First-principles data

transition-state theory on HSE06-D3(BJ)//r2SCAN+rVV10 (no better than guessing on published processes) gives the initial uptake of GeH4 with no inhibitor on clean germanium (100) with p(2×2) buckled dimers versus amorphous SiO₂ with OH groups at a density of 4.1 nm⁻² (10 Pa precursor partial pressure) (remark: r2SCAN+rVV10 missed its lab check on sticking probabilities; first steps on ideal surfaces, not a film's selectivity; one patch of a glass that a learned potential made; the limits are for a further step that takes 1 s or no time; the reference surface relaxed to a lower form; the slab has a lower form; this approach missed its lab check on selectivity; uptake on bare Ge may be too low) a lower limit of log₁₀[r_uptake(bare Ge)/r_uptake(SiO₂)] at 500 °C of 7.1, a lower limit of log₁₀[r_uptake(bare Ge)/r_uptake(SiO₂)] at 600 °C of 4.9, an upper bound of log₁₀ of the uptake rate on bare germanium relative to SiO₂ at 500 °C of 8.5 and an upper bound of log₁₀ of the uptake rate on bare germanium relative to SiO₂ at 600 °C of 7.6. transition-state theory on rev-vdW-DF2//r2SCAN+rVV10 predicts that the reaction Hf(NMe2)4 → Hf(NMe2)3* + NMe2* (Hf(NMe2)4 = tetrakis(dimethylamido)hafnium) at a full inhibitor layer of 3-hexyne (bound by hexyne + H* → C6H11*; 2.8 per nm²) on Cu₂O(100) with bridging OH at an areal density of 5.6/nm², standing in for copper's native oxide (cell footprint 1.43 nm², gas pressure set to 10 Pa) (remark: not checked against measurements; a higher saddle may lie on the way; an unconfirmed saddle; with estimated vibrations) has a log10 of the forward rate constant from the adsorbed state (s⁻¹) at 250 °C of -14.8. r2SCAN meta-GGA gives Ti substitution for Ni at the (011) TB in MnP-type NiSi (X_Ni substitutional at the GB, distance to GB plane 2.7 Å, one X atom per 0.66 nm²) (remark: not checked against measurements) an E_seg vs. substitutional solute in bulk NiSi (E_seg < 0: segregation favored) of -0.28 eV. optB88-vdW//rev-vdW-DF2 predicts that MoOBr(ads) → MoBr(ads) + O(ads) on the Mo(111) surface (remark: the same calculation in rev-vdW-DF2 missed its lab check) has an ETS − EIS, with the adsorbed reactant as initial state of 0.75 eV. r2SCAN-D4/SMD//B3LYP-D4 predicts that the aqueous cleavage of the Si-O bond of SiF3-OAs(OH)2 (a cluster model of arsenic-doped oxide) by acid hydrolysis with H3O⁺ (3 further explicit waters, etchant at 1 mol/L, associative path) (remark: this method missed its lab check; the change with temperature is unreliable; probably too high, as the hydronium must stay beside the bond) has a log10 of the pseudo-first-order Eyring rate constant per bond in s⁻¹ at 80 °C and 1 mol/L etchant of 4.0 and a log10 of the pseudo-first-order Eyring rate constant per bond in s⁻¹ at 160 °C and 1 mol/L etchant of 3.6. RPBE on rescaled rev-vdW-DF2 geometries gives inward transport of nitrogen atoms at the (0001)-oriented ruthenium surface (N coverage 5.2 nm⁻² (3 per cell), least strongly bound atom, lowest-energy adsorption site → lowest-energy subsurface site (depth ≤ 2.15 Å), others stay on the surface) (remark: not checked against measurements) an overall energy barrier without zero-point correction of 2.81 eV. r2SCAN meta-GGA gives a ruthenium atom occupying a zirconium lattice site in tetragonal ZrO₂ a dNN(Ru–O) at q = +4 of 1.83 Å, a Ru displacement from the ideal lattice site, charge state +4 of 0.17 Å, a dNN(Ru–O) at q = -1 of 2.03 Å, a Ru displacement from the ideal lattice site, charge state -1 of 0.31 Å, a dNN(Ru–O) at q = -4 of 2.03 Å and a Ru displacement from the ideal lattice site, charge state -4 of 1.25 Å. CCSD(T)//ωB97X-D3(BJ) gives the gas-phase ion-pair formation e⁻ + Te(tBu)2 → Te(tBu)⁻ + tBu⁺ + e⁻ (remark: not checked against measurements) a reaction threshold energy from thermochemistry at 0 K of 6.96 eV. r2SCAN ΔSCF on r2SCAN+rVV10 geometries predicts that a surface Si atom (bonded to 3 Si, and to N of the adsorbate; level with the adsorbate-free surface's top heavy atom) beside the adsorbed product of the step Si-H* + Hf(NEtMe)4 → Si-NEtMe* + HfH(NEtMe)3 on Si(100)-(2×1) with the dangling bond of every dimer atom saturated by one H (surface coverage 0.85 nm⁻²) (remark: the product may have lower forms) has a BE(Si 2p3/2) relative to E_vac of the surface prior to adsorption (single-line experimental calibration) of 104.38 eV, a binding energy offset of the silicon 2p3/2 photoemission peak from the substrate's own peak of 0.53 eV, a Si 2p3/2 XPS shift due to initial-state effects, measured from the substrate's own peak of 0.23 eV and a core-hole screening contribution to the Si 2p3/2 BE shift relative to the substrate signal of 0.30 eV. scalar-relativistic Hartree-Fock predicts that a neutral Co atom interacting with a neutral Cu atom in vacuum (lowest unrestricted SCF solution located) (remark: unlike r2SCAN's) has a twice the total spin projection (2S_z) at 1.6 Å of 4, a twice the total spin projection (2S_z) at 1.8 Å of 4 and a twice the total spin projection (2S_z) at 2 Å of 4. CCSD(T)//PBE0-D3(BJ) predicts that the gas-phase reaction AlCl2(NHiPr) → AlCl2(NH2) + propene (remark: not checked against measurements) has an enthalpy of reaction at 298 K of 62.7 kJ mol⁻¹. r2SCAN+rVV10 gives BH3 adsorbed on α-cristobalite SiO2(101) with 4.9 single silanols per nm² (coverage 0.61 per nm², intact) a surface preparation energy (distortion to the adsorption geometry) of 0.21 eV, an adsorbate distortion energy of 0.53 eV, an E_int between the deformed adsorbate and surface of -1.67 eV, a nonlocal dispersion component of E_ads of -0.09 eV, a zero-point vibrational energy difference upon adsorption of 0.15 eV and a top harmonic vibrational wavenumber of the adsorbate of 2576 1/cm.